Computed values

1. rhombohedral Sb1 Sc2 Sn1 [R-3m]: DFT (r2SCAN) Ep,mid/Ep,max of the three principal plasma energies 1, flat-surface absorptance averaged over the solar spectrum 49 %, visible light transmittance of a film 200 nm thick 0.00 %, plasmonic figure of merit −ε′/ε″ at 555 nm 0.00, spectral reflectance at 555 nm 46 %, reflectivity difference ΔR between polarisations at λ = 555 nm 4 points
2. orthorhombic scandium digermanide (ScGe2) [Cmcm]: DFT (r2SCAN) Ep,mid/Ep,max of the three principal plasma energies 0.86, flat-surface absorptance averaged over the solar spectrum 37 %, visible light transmittance of a film 10 nm thick 26 %, plasmonic figure of merit −ε′/ε″ at 633 nm 0.24, spectral reflectance at 633 nm 58 %, reflectivity difference ΔR between polarisations at λ = 633 nm 11 points
3. triclinic Bi1 Hg8 [P-1]: r2SCAN+rVV10 Ep,mid/Ep,max of the three principal plasma energies 0.97, flat-surface absorptance averaged over the solar spectrum 26 %, visible light transmittance of a film 10 nm thick 23 %, plasmonic figure of merit −ε′/ε″ at 532 nm 0.72, spectral reflectance at 532 nm 66 %, reflectivity difference ΔR between polarisations at λ = 532 nm 7 points
4. La3Pt4In7 [C2/m]: DFT (r2SCAN) Ep,mid/Ep,max of the three principal plasma energies 0.64, flat-surface absorptance averaged over the solar spectrum 38 %, visible light transmittance of a film 10 nm thick 27 %, plasmonic figure of merit −ε′/ε″ at 633 nm 0.43, spectral reflectance at 633 nm 62 %, reflectivity difference ΔR between polarisations at λ = 633 nm 2 points
5. orthorhombic In1 Pd2 [Pnma]: DFT (r2SCAN) Ep,mid/Ep,max of the three principal plasma energies 0.84, flat-surface absorptance averaged over the solar spectrum 34 %, visible light transmittance of a film 10 nm thick 33 %, plasmonic figure of merit −ε′/ε″ at 633 nm 0.66, spectral reflectance at 633 nm 64 %, reflectivity difference ΔR between polarisations at λ = 633 nm 5 points
6. orthorhombic Al1 Hf1 Mo1 [Amm2]: DFT (r2SCAN) Ep,mid/Ep,max of the three principal plasma energies 0.98, flat-surface absorptance averaged over the solar spectrum 39 %, visible light transmittance of a film 200 nm thick 0.00 %, plasmonic figure of merit −ε′/ε″ at 555 nm 0.12, spectral reflectance at 555 nm 58 %, reflectivity difference ΔR between polarisations at λ = 555 nm 1 points
7. tetragonal In5 Ir1 Sr1 [P4/mmm]: DFT (r2SCAN) Ep,mid/Ep,max of the three principal plasma energies 1, flat-surface absorptance averaged over the solar spectrum 36 %, visible light transmittance of a film 10 nm thick 21 %, plasmonic figure of merit −ε′/ε″ at 633 nm 0.32, spectral reflectance at 633 nm 62 %, reflectivity difference ΔR between polarisations at λ = 633 nm 6 points
8. orthorhombic Hg3 S2 Se1 [Imm2]: r2SCAN+rVV10 (remark: only rough, in a semimetal) Ep,mid/Ep,max of the three principal plasma energies 0.81
9. tetragonal Mn1 Ta2 [I4/mmm]: DFT (r2SCAN) Ep,mid/Ep,max of the three principal plasma energies 1, flat-surface absorptance averaged over the solar spectrum 41 %, visible light transmittance of a film 10 nm thick 11 %, plasmonic figure of merit −ε′/ε″ at 633 nm 0.00, spectral reflectance at 633 nm 59 %, reflectivity difference ΔR between polarisations at λ = 633 nm 0 points
10. Y4Ga2O [I4/mmm]: DFT (r2SCAN) Ep,mid/Ep,max of the three principal plasma energies 0.77, flat-surface absorptance averaged over the solar spectrum 48 %, visible light transmittance of a film 10 nm thick 35 %, plasmonic figure of merit −ε′/ε″ at 633 nm 0.00, spectral reflectance at 633 nm 48 %, reflectivity difference ΔR between polarisations at λ = 633 nm 1 points
11. cubic Fe2 Ga1 Ti1 [Fm-3m]: DFT (r2SCAN) Ep,mid/Ep,max of the three principal plasma energies 1, flat-surface absorptance averaged over the solar spectrum 44 %, visible light transmittance of a film 200 nm thick 0.00 %, plasmonic figure of merit −ε′/ε″ at 555 nm 0.04, spectral reflectance at 555 nm 53 %, reflectivity difference ΔR between polarisations at λ = 555 nm 0 points
12. FePd8 [I4/mmm]: DFT (r2SCAN) Ep,mid/Ep,max of the three principal plasma energies 1, flat-surface absorptance averaged over the solar spectrum 27 %, visible light transmittance of a film 10 nm thick 20 %, plasmonic figure of merit −ε′/ε″ at 250 nm 0.58, spectral reflectance at 250 nm 48 %, reflectivity difference ΔR between polarisations at λ = 250 nm 0 points